Computed values

According to r²SCAN+rVV10 with HSE06 band edges, the cubic NdHg(111)/tetragonal ZnSb2O6(101) contact (remark: this method failed a lab check: a barrier's change between two metals on one substrate; 4f levels left out) has an electron barrier of -0.687 eV and a hole barrier of 3.50 eV. At the r2SCAN level, the (321) CsCl-type CdCa surface shows a work function of 3.00 eV. According to HSE06 with spin–orbit coupling, the junction between Hg0.25Zn0.4375Cd0.3125Se and Mg0.4375Hg0.5625S, (110) orientation, at the in-plane lattice constant of Zn0.6875Cd0.3125Se has an electron barrier from the first layer into the second of -0.0707 eV, a hole barrier from the first layer into the second of 0.697 eV, a calculated first layer's gap of 1.17 eV and a calculated second layer's gap of 1.80 eV. At the r²SCAN+rVV10 with HSE06 band edges level, the tetragonal In(101)/hexagonal ZnO(0001)A contact (remark: this method failed a lab check: a barrier's change between two metals on one substrate) shows an electron barrier of 0.0193 eV and a hole barrier of 2.50 eV. Experimentally, In on ZnO has a Schottky barrier for electrons of 0.3 eV (300 K). At the r²SCAN+rVV10 level, Im-3m Ta(110) on I41/a BaMoO4(001), fit 2 (remark: this method failed a lab check: work of separation) shows a work of separation of 1.95 J/m². At the HSE06 level, orthorhombic GaLa3O6 (space group Cmc21, No. 36) shows a calculated band gap of 5.48 eV. At the r²SCAN+rVV10 level, orthorhombic SrZrO3(001)/cubic GaAs(110) shows a work of separation of 1.25 J/m², a shortest distance across of 1.92 Å and an interface dipole of -1.36 eV. At the r2SCAN level, Cl in the Cu matrix (T = 700 K) shows a free energy of segregation to grain boundaries of -1.06 eV, a segregation energy at the deepest site of -1.34 eV and a volume added per dissolved atom of 8.57 Å³. At the r²SCAN+rVV10 with HSE06 band edges level, cubic K2Pt(111) on a hexagonal Al5C3N(0001) substrate shows a valence offset (film less substrate) of 0.564 eV and a conduction offset (film less substrate) of 0.0875 eV. At the r²SCAN+rVV10 level, hexagonal ZrNi3(0001)/cubic CdTe(111)B, fit 2 shows a shortest distance across of 2.44 Å and an interface dipole of -0.453 eV. At the r²SCAN+rVV10 with HSE06 band edges level, C2/m Sc2Si2O7(010) on I4/mcm TlInTe2(110) shows a valence offset (film less substrate) of -2.98 eV and a conduction offset (film less substrate) of 2.49 eV. At the r²SCAN+rVV10 with HSE06 band edges level, rhombohedral NaInSe2(10-14) on an orthorhombic Sb2Se3(101) substrate shows a valence offset (film less substrate) of 0.320 eV and a conduction offset (film less substrate) of 0.760 eV.